Simulation summary

r²SCAN+rVV10 gives a surface O atom (bonded to 3 Hf, and to Mo of the adsorbate; 1.4 Å below the adsorbate-free surface's top heavy atom) beside intact adsorbed MoF6 on hydroxylated monoclinic HfO2(-111), with 2.3 terminal OH, 2.3 bridging OH and 2.3 H2O per nm² (coverage 0.76 per nm²) (remark: a bond of the surface opens) a shortest O-Hf bond distance of 2.33 Å, a max. O-Hf bond distance of 2.41 Å and an O(surface)-Mo(adsorbate) bond distance of 1.91 Å.